DFT results

Crystal & Case & Functional & Remark & Result \\
\hline
a-SiO$_{2}$ surface model carrying 1.4 free OH per square nanometre & recoil ejection of O from the surface, kick along the outward normal to the O atom, which has 2 O-Si bonds to the surface and lies 0.64 Å below the highest atom, 1.45 nm² cell at 0 K, one trajectory after a recoil of 11.25 eV & r2SCAN molecular dynamics & a learned potential made the glass & restoring force on the oxygen atom at t = 4.75 fs 6.34 eV/Å; restoring force on the oxygen atom at t = 10.37 fs 7.31 eV/Å; restoring force on the oxygen atom at t = 18.17 fs 4.31 eV/Å; restoring force on the oxygen atom at t = 27.17 fs 1.54 eV/Å; restoring force on the oxygen atom at t = 40.67 fs 0.77 eV/Å; restoring force on the oxygen atom at t = 57.17 fs 0.34 eV/Å \\
Cr(CO)$_{6}$ adsorption complex on clean Ru(0001) & coverage 0.99 per nm², intact & r2SCAN+rVV10 & this method missed its lab check; at best metastable, as a reacted form is lower in r2SCAN+rVV10 & E$_{ads}$ (negative for stable adsorption) -3.48 eV \\
Ge-Ge bond cleavage by NH$_{3}$ in the germanium cluster model GeH$_{2}$(GeH$_{3}$)-GeH$_{3}$ in water & 3 further explicit waters, etchant at 1 mol/L, direct path with no adduct & ωB97M-V/SMD//B3LYP-D4 & this method missed its lab check & ΔG(separated reactants → reactant complex) at 25 °C 26.9 kJ/mol; Gibbs energy of the first intermediate relative to the separated reactants (with the bond broken and a new group on the center, 25 °C) 135.1 kJ/mol; relative free energy of the bond-cleaved second intermediate bearing a new group on its center (25 °C, sum of isolated reactants set to zero) 134.3 kJ/mol; relative Gibbs energy of the third transition state (hydrogen transfer, 25 °C, separated reactants = 0) 154.5 kJ/mol; ΔG(separated reactants → product complex) at 25 °C 54.1 kJ/mol \\
initially clean Cu(111) after adsorption of 6.1 H atoms per nm² & removal of one surface atom as CuH(g), 0.66 nm² cell & RPBE//r2SCAN+rVV10 & not checked against measurements; an upper bound & minimum removal energy over the sites sampled, any ligands coming from the surface 3.08 eV \\